Computed values

orthorhombic InGa2As2Sb (Imm2, No. 44), (100) facet, 8.4 Å thick film / LDA (remark: doubtful: it includes the strain energy of another functional's geometry) / E_surf: 0.64 J/m2